Calculated properties

monoclinic Ge<sub>2</sub>Si<sub>2</sub>TiZr [P2], Hf on the Ti site (10-fold site), doped with 25% hafnium by PBEsol -> density of states within about 0.4 eV of the Fermi energy 0.353 states/eV per atom
trigonal AlIn<sub>3</sub>N<sub>4</sub> [P3m1], (11-20) face, 8.6 Å thin film by PBEsol -> surface formation energy 1.39 J/m²
trigonal Al<sub>3</sub>As<sub>2</sub>P [P3m1], (11-20) face, 5.9 Å thin film by HSE03 -> electron affinity 5.03 eV
monoclinic GaPRu<sub>2</sub> [P2<sub>1</sub>], (100) face, 4.8 Å thin film by PET-OMAD-S (machine-learned potential) -> surface formation energy 1.59 J/m²
chalcopyrite AgInSe2 [I-42d], neutral Ag-on-In antisite, 32-atom cell, from the pure elements by PET-OMat-S (machine-learned potential) -> E<sub>form</sub> 1.99 eV
rhombohedral CoFe<sub>3</sub> [R-3m] by LDA -> density of states within about 0.4 eV of the Fermi energy 0.912 states/eV per atom, spin polarization P close to the Fermi level -7.22 %, maximum spin magnetic moment on a single atom 2.382 Bohr magnetons
orthorhombic B<sub>2</sub>C<sub>4</sub>Li [Cmmm], neutral B vacancy, 28 atoms per supercell by PBE -> average outward displacement of the defect's nearest neighbors 0.113 Å, maximum change in position of a host atom 0.217 Å
AlTaCSi [R3m] by PBE -> unit-cell edge length a 3.052 Å, c-axis lattice parameter 19.81 Å, crystallographic density D<sub>x</sub> 7.729 g/cm3, average nearest-neighbor distance 2.256 Å, minimum atomic pair distance r<sub>min</sub> 2.042 Å
orthorhombic CrGeTe<sub>2</sub> [Pnnm], (100) face, 10.2 Å thin film by PET-OMat-S (machine-learned potential) -> surface formation energy 0.24 J/m²
A15 V3Ge [Pm-3n], As substituting for Ge, 25% As by PBE (remark: doubtful) -> density of states within about 0.4 eV of the Fermi energy 1.022 states/eV per atom
Sr4Hf3ZrO12 [P4/m] by SevenNet-0 (machine-learned potential) -> ΔE<sub>f</sub> -3.39 eV per atom
BrHfN, ultrathin sheet by PBEsol -> unit-cell edge length a 3.584 Å, thickness d from the bottommost to the topmost atom 6.485 Å
wurtzite CdS [P63mc], Au substituting for Cd, 1 in 18 by r2SCAN -> unit-cell edge length a 4.146 Å, c-axis lattice parameter 6.781 Å, mean distance between the dopant and its 4 nearest neighbours 2.490 Å, relative variation of the volume per atom -0.620 %
tetragonal B<sub>2</sub>CNi<sub>2</sub>Y [I4/mmm], (100) face, 5.3 Å thin film by r2SCAN -> electron work function 4.08 eV
tetragonal Ba<sub>3</sub>CaCl<sub>4</sub>F<sub>4</sub> [I4mm], neutral Ba vacancy (site 1 of 2), pure-element reservoirs, 24-atom supercell by PET-OMat-S (machine-learned potential) -> E<sub>form</sub> 8.75 eV
Al4TeSeO2, sheet by r2SCAN -> ΔE<sub>f</sub> -1.37 eV per atom
orthorhombic NbO<sub>4</sub>W [Cmmm], (010) face, 14.1 Å thin film by PBEsol -> electron work function 4.96 eV
tetragonal GaN<sub>4</sub>Sc<sub>3</sub> [P4/mmm], Si on the N site (next to 6 Sc), doped with 6.25% silicon by PBE -> unit-cell edge length a 3.242 Å, c-axis lattice parameter 8.983 Å, mean distance between the dopant and its 6 nearest neighbours 2.450 Å, relative variation of the volume per atom 6.017 %
monoclinic IrO<sub>10</sub>RuW<sub>2</sub> [Cm] by PBE -> crystallographic density D<sub>x</sub> 7.319 g/cm3, average nearest-neighbor distance 1.897 Å, unit-cell edge length a 7.916 Å, b 7.556 Å, c-axis lattice parameter 6.534 Å, conventional unit cell angle β 107.6 deg
monoclinic Ge<sub>2</sub>N<sub>4</sub>Sn [Pm] by PET-MAD-S 1.6 (machine-learned potential) -> Debye temperature from elastic wave velocities 450.9 K
Ti5S8 [C2/m], N substituting for S (site 2 of 3), 1 in 16 by PET-OMat-S (machine-learned potential) -> substitutional energy 0.66 eV
monoclinic AlInN<sub>2</sub> [Cm], C on the N site (site 3 of 4), 1 out of 16 by PBEsol -> theoretical widest band gap in the vicinity of the Fermi level 0.713 eV, theoretical HOMO-LUMO gap 0.000 eV; vs measured: Al0.5In0.5N (alloy, wurtzite, P63mc): optical gap 2.56 eV (film, sputtered on sapphire, degenerate n-type 10^20-10^21 cm-3, Burstein-Moss shifted)
Ga2PAs [C2/m], (100) surface, 13.1 Å film by PBEsol+D3(BJ) -> valence band maximum below the vacuum level 4.60 eV
orthorhombic MoTaW [Fmm2], (100) face, 4.8 Å thin film by PBEsol -> density of states within about 0.2 eV of the Fermi energy 1.408 states/eV per atom